crystal, system, functional, remark, result
V_O near the SiO2/GaN(1-100) interface, "distance to interface 1 = 5.4 Å, in a-SiO2, Si coordination number 2", HISS, one site in one model; a metastable level in HSE06; the same calculation in HSE06 missed its lab check, "ε(+2/+1) − E_VBM, GaN 2.04 eV; ε(+1/0) − E_VBM, GaN 0.54 eV"
N_O near the Al2O3/GaN(0001) interface, "interface 1 between GaN (Ga face, (0001)) and amorphous Al2O3, 4.7 Å into the Al2O3, 3 Al nearest neighbours", TASK, one site in one model; the same calculation in HSE06 missed its lab check, "ε(0/-1) − E_VBM, GaN 0.47 eV"
N vacancy near the interface of Si3N4 on the polar faces of GaN, "distance from interface 1 1.4 Å, within GaN, (0001) Ga-face in contact with Si3N4", TASK, one site in one model; a metastable level in HSE06; the defect moves or rebonds away from this site; the same calculation in HSE06 missed its lab check, "ε(0/-1) − E_VBM, GaN 1.76 eV"
V_Ga near the interface of Al2SiO5 with the (0001) face of GaN, "interface 2: N-polar GaN(000-1) against Al2SiO5, site 1.5 Å into GaN with 4 N neighbours", HISS, one site in one model; the defect moves or rebonds away from this site; the same calculation in HSE06 missed its lab check, "ε(+2/+1) − E_VBM, GaN 2.31 eV; ε(+1/-1) − E_VBM, GaN 2.00 eV"
a Ga vacancy near the interface of pseudomorphic Al0.5Ga0.5N on GaN(0001), "3.5 Å into the Al0.5Ga0.5N from interface 2, the N face, (000-1), of GaN against Al0.5Ga0.5N, at a site bonded to 4 N", TASK, one site in one model; a metastable level in HSE06; the defect moves or rebonds away from this site; the same calculation in HSE06 missed its lab check, "ε(+3/+2) − E_VBM, GaN 0.26 eV"
Ga dangling bond (backed by three N) with Si in place of the Ga near the interface of HfO2 on GaN(0001), "distance from interface 1 0.7 Å, within GaN, (0001) Ga-face in contact with HfO2", TASK, one site in one model; the same calculation in HSE06 missed its lab check, "ε(+2/+1) − E_VBM, GaN 1.56 eV; ε(+1/0) − E_VBM, GaN 2.45 eV"
"V_Ga close to the coherent Al0.25Ga0.75N/GaN(0001) heterointerface, Al0.25Ga0.75N strained to GaN", "4.2 Å into the Al0.25Ga0.75N from interface 1, the Ga face, (0001), of GaN against Al0.25Ga0.75N", HISS, one site in one model; a metastable level in HSE06; a broken-symmetry spin state; the same calculation in HSE06 missed its lab check, "ε(+1/0) − E_VBM, GaN 1.43 eV"